DFT results

When TaNa₂SbO₆ (P2₁/c) is calculated with SevenNet-0 (machine-learned potential), the transverse acoustic velocity v_T in polycrystalline form is 3.816 km/s and the Debye temperature (elastic) is 549.3 K.
When Si₄Sn₃Ge (P-43m) is calculated with r2SCAN, the transverse acoustic velocity v_T in polycrystalline form is 3.242 km/s and the Debye temperature (elastic) is 362.2 K.
When Hf2NbZr3Zn6 (Cmm2) is calculated with SevenNet-0 (machine-learned potential), the transverse acoustic velocity v_T in polycrystalline form is 1.228 km/s and the Debye temperature (elastic) is 156.9 K.
We ran PET-OMat-S (machine-learned potential) on WMoP₂O₁₀ (P4mm) and found that its transverse acoustic velocity v_T in polycrystalline form is 3.753 km/s and its Debye temperature (elastic) is 541.5 K.
When YInAl2O6 (Imm2) is calculated with SevenNet-l3i5+D3(BJ) (machine-learned potential), the transverse acoustic velocity v_T in polycrystalline form is 4.102 km/s and the Debye temperature (elastic) is 628.4 K.
When WMo₃ZrHf (R3m) is calculated with SevenNet-0 (machine-learned potential), the transverse acoustic velocity v_T in polycrystalline form is 1.849 km/s and the Debye temperature (elastic) is 236.3 K.
When Mg₄K₄Sb₃As (I4mm) is calculated with PBEsol, the transverse acoustic velocity v_T in polycrystalline form is 2.245 km/s and the Debye temperature (elastic) is 237.9 K.
We ran PET-OMat-S (machine-learned potential) on Cd₄SeS₂Te (Pm) and found that its transverse acoustic velocity v_T in polycrystalline form is 1.778 km/s and its Debye temperature (elastic) is 192.7 K.
We ran PET-OMat-S (machine-learned potential) on Pt₆SiGe₃ (C2/m) and found that its transverse acoustic velocity v_T in polycrystalline form is 1.934 km/s and its Debye temperature (elastic) is 256.1 K.
When GaInZnTe₄ (I-4) is calculated with PBEsol, the transverse acoustic velocity v_T in polycrystalline form is 1.793 km/s and the Debye temperature (elastic) is 188.8 K.
We ran SevenNet-l3i5 (machine-learned potential) on Zr₄Ca₄S₁₁O (P1) and found that its transverse acoustic velocity v_T in polycrystalline form is 3.001 km/s and its Debye temperature (elastic) is 356.8 K.
We ran PET-OMAD-S (machine-learned potential) on W₄InScCu₂O₁₆ (C2) and found that its transverse acoustic velocity v_T in polycrystalline form is 2.527 km/s and its Debye temperature (elastic) is 375.3 K.